Formula & Space group & Functional & Result \\
\hline
hexagonal Zr$_5$NiPb$_3$ & P6$_3$/mcm & r²SCAN & C$_{11}$ 198 GPa; C$_{12}$ 78.0 GPa; C$_{13}$ 59.7 GPa; C$_{33}$ 186 GPa; C$_{44}$ 58.0 GPa \\
La2Ni8As & Amm2 & r²SCAN & average volume per atom 14.9 A^3/atom \\